Simulation summary

CsRbHOCl in #1, -0.75% biaxial strain in the (001) plane
functional: MACE-MPA-0 (machine-learned potential)
lowest ω_opt(Γ) (< 0 if imaginary): 39.24 cm^-1

Ti2VBi in #123
functional: GGA-PBEsol
bulk modulus B_0: 127 GPa

eta-AuSn4 in Ccce
functional: HISS+SOC
calculated VBM–CBM gap: 0.00 eV

Sr2CdAsSb in Cmc21, +1% biaxial strain in the (010) plane
functional: GGA-PBEsol
remark: without LO-TO splitting
ω_max(Γ): 164 cm^-1

CsBiTe2 in R-3m
functional: rSCAN
calculated VBM–CBM gap: 1.28 eV

CsScCdI6 in #149
functional: r2SCAN meta-GGA
static dielectric constant κ: 8.0

MoAu in Cmme
functional: GGA-PBEsol
remark: without LO-TO splitting
ω_max(Γ): 228 cm^-1

ordered Mg0.25Cd0.75Se in #8
functional: r2SCAN meta-GGA
Hill shear modulus: 15.44 GPa
E_VRH: 42.09 GPa
Γ-point frequency of the computational cell's topmost phonon branch: 279.9 cm^-1
CdSe–MgSe mixing energy (P63mc endmembers as reference): 2.821 meV atom⁻¹
ν_H: 0.363
isotropic aggregate V_P: 3.800 km/s

InAlSe2Te in #8
functional: HSE06+D3(BJ)
density of states within about 0.2 eV of the Fermi energy: 0.039 states/eV per atom

MnAlSn in Pnma, +1.6% biaxial strain in the (001) plane
functional: PBEsol+DMFT
largest local d moment surviving at long times in the paramagnet: 0.825 μB
maximum instantaneous local moment of a d shell: 2.083 μB

In5PBi2Sb2 in #160, on the lattice of Ga5PBi2Sb2
functional: GGA-PBEsol
calculated VBM–CBM gap: 0.00 eV

BaSrNBr in #160
functional: DFT-LDA
remark: doubtful
hole eff. mass (directional harmonic avg.): 5.999 mₑ

ordered KNa0.5Li0.5Te0.5Se0.5 in #24
functional: GGA-PBEsol
lowest ω_opt(Γ) (< 0 if imaginary): 53.77 cm^-1

C49 HfGe2, -4.5% biaxial strain in the (010) plane
functional: GGA-PBEsol
lowest ω_opt(Γ) (< 0 if imaginary): 83.50 cm^-1

MgTlAs in #129
functional: GLLB-SC
electron band mass: 0.19 mₑ

Heusler VRu2Si, at 10 GPa
functional: GGA-PBEsol
remark: not the ground state
V/N: 12.2 Å³ per atom